Computed values

SrPbZr2O6 [I-42m, tetragonal], -1.5% biaxial strain in the (001) plane / MACE-MPA-0 (machine-learned potential) / energy relative to the unstrained cell 5.386 meV/atom / mean in-plane stress, positive in tension -4.010 GPa
tiemannite (mercury selenide), -1.2% biaxial strain in the (001) plane / DFT (PBEsol) / energy relative to the unstrained cell 0.976 meV/atom / mean in-plane stress, positive in tension -0.457 GPa
HfTaNbZrO8 [Cmm2], +3% uniaxial strain along [100] / PET-OMat-S (machine-learned potential) / energy relative to the unstrained cell 11.36 meV/atom / uniaxial stress, positive in tension 9.306 GPa
Sr2CoMnO5 [P4/mmm], -1.2% uniaxial strain along [001] / MACE-MPA-0 (machine-learned potential) / energy relative to the unstrained cell 1.078 meV/atom / uniaxial stress, positive in tension -2.251 GPa
ZrPCl [P3m1], +2.4% biaxial strain in the (0001) plane, other dimensions held / PET-OMAD-S+D3(BJ) (machine-learned potential) / energy relative to the unstrained cell 9.849 meV/atom / mean in-plane stress, positive in tension 2.917 GPa
In2GeSiO7 [Cm], +0.75% biaxial strain in the (100) plane / MACE-MPA-0 (machine-learned potential) / energy relative to the unstrained cell 0.864 meV/atom / mean in-plane stress, positive in tension 1.417 GPa
CdZnTe2 [Pmn21, orthorhombic], +2% biaxial strain in the (001) plane, other dimensions held / MACE-MPA-0 (machine-learned potential) / energy relative to the unstrained cell 7.597 meV/atom / mean in-plane stress, positive in tension 1.750 GPa
Ca2TiSiO6 [Fm-3m, cubic], +1.2% uniaxial strain along [001] / DFT (PBE) / energy relative to the unstrained cell 1.137 meV/atom / uniaxial stress, positive in tension 3.054 GPa
iron monoaluminide (FeAl) [Pm-3m, cubic], +2% biaxial strain in the (001) plane / MEAM (force field) / energy relative to the unstrained cell 3.406 meV/atom / mean in-plane stress, positive in tension 2.247 GPa
B2 CoGa [Pm-3m], -4.5% biaxial strain in the (001) plane / PET-MAD-S 1.6 (machine-learned potential) / energy relative to the unstrained cell 23.70 meV/atom / mean in-plane stress, positive in tension -6.174 GPa
Tl3VSe4 [I-43m, cubic], -4.5% biaxial strain in the (001) plane / DFT-LDA / energy relative to the unstrained cell 24.59 meV/atom / mean in-plane stress, positive in tension -3.424 GPa
HfSiC2 [R3m, rhombohedral], -1.5% biaxial strain in the (0001) plane / SevenNet-l3i5+D3(BJ) (machine-learned potential) / energy relative to the unstrained cell 6.566 meV/atom / mean in-plane stress, positive in tension -5.505 GPa
stannite Cu2CoSiS4, +1.6% biaxial strain in the (001) plane / SevenNet-0 (machine-learned potential) / energy relative to the unstrained cell 1.587 meV/atom / mean in-plane stress, positive in tension 0.918 GPa
Zr3Al3C5 [P63/mmc], +1% biaxial strain in the (0001) plane / PET-MAD-S 1.6 (machine-learned potential) / energy relative to the unstrained cell 3.459 meV/atom / mean in-plane stress, positive in tension 4.470 GPa
ZnS [R3m], +3% shear strain between [11-20] and [0001] / PET-MAD-S 1.6 (machine-learned potential) / energy relative to the unstrained cell 1.573 meV/atom / shear stress 0.865 GPa
NbTiV2Si4 [Pmmm, orthorhombic], +2% biaxial strain in the (010) plane, other dimensions held / DFT (PBEsol) (remark: doubtful) / energy relative to the unstrained cell 14.83 meV/atom
In3P2As [P3m1, trigonal], +0.75% biaxial strain in the (0001) plane / SCAN / energy relative to the unstrained cell 1.040 meV/atom / mean in-plane stress, positive in tension 1.127 GPa
Pt2GeSi [Pmn21, orthorhombic], -3% biaxial strain in the (001) plane / PET-MAD-S 1.6 (machine-learned potential) / energy relative to the unstrained cell 21.44 meV/atom / mean in-plane stress, positive in tension -7.508 GPa
Sc2InAlN4 [R-3m, rhombohedral], -2% uniaxial strain along [0001] / DFT (PBEsol) / energy relative to the unstrained cell 5.318 meV/atom / uniaxial stress, positive in tension -7.640 GPa
GaAlO3 [Cm, monoclinic], +2.25% biaxial strain in the (001) plane / MACE-MPA-0 (machine-learned potential) / energy relative to the unstrained cell 11.33 meV/atom / mean in-plane stress, positive in tension 7.664 GPa
Hf2GeSiO8 [I-4], -0.8% biaxial strain in the (001) plane / DFT (PBEsol) (remark: doubtful) / energy relative to the unstrained cell 2.195 meV/atom
In2AlSb3 [I-4m2, tetragonal], +1% biaxial strain in the (001) plane, other dimensions held / r2SCAN meta-GGA / energy relative to the unstrained cell 2.173 meV/atom / mean in-plane stress, positive in tension 1.029 GPa
In3GaPSb2As [Pmm2], -1% uniaxial strain along [001] / DFT (PBEsol) / energy relative to the unstrained cell 0.456 meV/atom / uniaxial stress, positive in tension -0.482 GPa
Ni5Te8 [P-3m1, trigonal], +1.6% biaxial strain in the (11-20) plane, other dimensions held / PET-OMat-S (machine-learned potential) / energy relative to the unstrained cell 4.322 meV/atom / mean in-plane stress, positive in tension 1.901 GPa